Calculated properties

With a test of r2SCAN+U+rVV10's magnetic order (no splitting calculated), we obtain for cobalt chromium chloride (Co2CrCl6) (C2/m) a HSE06-calculated average altermagnetic (AM) splitting of opposite-spin bands of 0.000 eV.

With HSEsol, we obtain for cesium gold sulfide (CsAu3S2) (P63/mmc) a ΔEf of -0.48 eV atom⁻¹.